DFT results

crystal; case; method; remark; result
fully H-passivated 4H-SiC(000-1) surface, with one H bonded to every outermost C atom; "etch step (*Si)2CH2 → the surface without it + CH2(g) (CH2 leaving; once the site has reacted with 1 H2), cell area 0.98 nm²"; r²SCAN+rVV10; on the hexagonally stacked one of this polytype's two terraces; zero-point correction to the reaction energy (to the separated products) -0.29 eV
Si(100)-(2×1) surface with one NH2 and one H per dimer (all NH2 on the same side of the dimer row); etch step (*Si)2(*SiH)Si(NH2) + HBr(g) → (*Si)2(*SiH)SiBr + NH3(g) (HBr replacing NH2), in-plane cell area of 1.18 nm²; r²SCAN+rVV10; -; zero-point correction to the reaction energy (from the separated reactants to the separated products) 0.09 eV
clean (110)-oriented GaP surface; "reaction In(CH3)3(g) → In(CH3)2* + CH3* (dissociative adsorption; In(CH3)2 goes to the P atom and CH3 to the Ga atom) at two bonded surface atoms (bare Ga and bare P), simulation cell of area 1.25 nm²"; r²SCAN+rVV10; -; zero-point correction to the reaction energy (from the separated reactants to the product) 0.06 eV
hydroxylated α-Al2O3(0001), with 15.3 bridging OH per nm²; "reaction O-H* + O-W(NtBu)2(NMe2)* → (O)2W(NtBu)2* + HNMe2 (later ligand exchange; following O-H* + W(NtBu)2(NMe2)2 → O-W(NtBu)2(NMe2)* + HNMe2; the grafted W is bonded to one O and two OH of the surface), 1.37 nm² cell"; r²SCAN+rVV10; other bonds change too; zero-point correction to the reaction energy (to the separated products) 0.01 eV